{"formula": "Sn4Ge2Si3C3", "sg": "Cm", "xc": "PET-OMat-S (machine-learned potential)", "shear modulus (Hill average) [GPa]": 43.06, "Young's modulus (Hill average) [GPa]": 108.6, "highest zone-centre vibration of the computed cell [cm⁻¹]": 562.5, "energy of mixing from Ge2SiC and Sn2SiC in the P3m1 structure [meV/atom]": 7.392, "Poisson's ratio (Hill average)": 0.261, "Vickers hardness (empirical estimate) [GPa]": 6.502}
{"formula": "RuRh4Ti5", "sg": "P4/mmm", "xc": "HSE06", "volume [Å³/atom]": 14.5}
{"formula": "TlKS", "sg": "P3m1", "xc": "PBEsol+D3(BJ)", "volume [Å³/atom]": 29.4}
{"formula": "Ag2CdI4", "sg": "I-42m", "case": "+1.2% biaxial strain in the (100) plane", "xc": "vdW-DF-cx", "energy relative to the unstrained cell [meV/atom]": 0.484, "mean in-plane stress, positive in tension [GPa]": 0.186}
{"formula": "ZnWNb6", "sg": "I4/mmm", "xc": "PBEsol", "remark": "without LO-TO splitting", "top optical phonon [cm-1]": 229}
{"formula": "LaHBrI", "sg": "R3m", "case": "at a pressure of 0.5 GPa", "xc": "HSE06+D3", "change in volume [%]": -3.081}
{"formula": "InAuLaCa", "sg": "F-43m", "xc": "MACE-MPA-0 (machine-learned potential)", "remark": "without LO-TO splitting", "top optical phonon [cm-1]": 150}
{"formula": "InAl5P3Sb3", "sg": "P3m1", "xc": "r2SCAN", "volume [Å³/atom]": 25.6}
{"formula": "SrPdCu2", "sg": "R-3m", "case": "on the lattice of SrAgCu2", "xc": "WC", "mean Fermi velocity [10⁵ m/s]": 6.505}
{"formula": "AgYSSe", "sg": "Cmm2", "xc": "evGW0@PBEsol", "calculated smallest direct gap [eV]": 1.824}
{"formula": "Ga2MgSe4", "sg": "Cmcm", "xc": "PBEsol", "density of states within about 0.4 eV of the Fermi level [states/eV per atom]": 0.304, "shear modulus (Hill average) [GPa]": 20.98, "Young's modulus (Hill average) [GPa]": 57.18, "Poisson's ratio (Hill average)": 0.363, "longitudinal speed of sound in a polycrystal [km/s]": 4.180, "transverse speed of sound in a polycrystal [km/s]": 1.940}
{"formula": "hexagonal Be3N2", "xc": "r2SCAN+D4", "lowest optical phonon at the zone centre (negative if imaginary) [cm⁻¹]": 250.6, "mean electronic relative permittivity": 4.484, "long-wavelength refractive index (mean over directions)": 2.118, "birefringence (extraordinary less ordinary index)": 0.173}